Formula & Space group & Case & Theory & Hole mass (harmonic mean over directions) [m_e] & Energy relative to the unstrained cell [meV/atom] & Mean in-plane stress, positive in tension [GPa] \\
\hline
ordered Ga$_{0.5}$Al$_{0.5}$N & P3m1 & biaxial ε$_{∥}$ = +2%, (0001) plane & GGA-PBE & 0.760 & 11.14 & 7.831 \\